DFT results

formula & space group & theory & Wigner coherence term as a fraction of the total lattice thermal conductivity at room temperature (r2SCAN, Boltzmann transport) [%] & ratio of the largest to the smallest principal lattice thermal conductivity at room temperature in r2SCAN with van der Waals interactions & lowest directional κ$_{L}$ at room temperature (r2SCAN+vdW) [W m-1 K-1] & mean relative phonon linewidth at room temperature (dispersion-corrected r2SCAN) [%] & ⟨κ$_{latt}$⟩ at room temperature (r2SCAN, plus dispersion for layers and chains) [W m-1 K-1] \\
\hline
CaRbSb & P4/nmm, #129 & Boltzmann equation in r2SCAN & 4.02 & 1.82 & 0.93 & 2.97 & 1.44 \\